DFT results

With RPBE, we obtain for Rh-Si divacancy in Rh2Si (space group Pnma) (remark: the same calculation in r2SCAN missed its lab check on diffusion in compounds; a lower path may exist) a migration barrier along the a axis of 1.24 eV, a total activation enthalpy of diffusion along [100], ΔHf + ΔHm, at stoichiometry and 300 °C of 3.76 eV, an Em along b of 1.03 eV, a b-axis diffusion activation energy, E_f + Em, stoichiometric crystal at 300 °C of 3.55 eV, an activation energy for b-axis migration, measured from the lowest-lying metastable configuration on the path of 1.01 eV and a migration energy Em (∥ c) of 1.24 eV.